Computed values

We ran LDA on a bilayer of PtSSe (S-Pt-Se from the bottom) on ZrS2 in AbC AcB stacking (sites lettered from the bottom, anions in capitals, strained to a common lattice) (remark: not checked against measurements) and found that its absolute VBM position (referenced to the vacuum above) is -5.519 eV and its conduction band edge with respect to the vacuum level above the slab is -4.950 eV.